First-principles data

Task: estimate the hybrid DFT (HSE06) result for the (100) face of orthorhombic NbW4Mo [Cmm2] (9.5 Å film) (remark: doubtful: it includes the strain energy of another functional's geometry).
Answer: surface formation energy 4.07 J m⁻²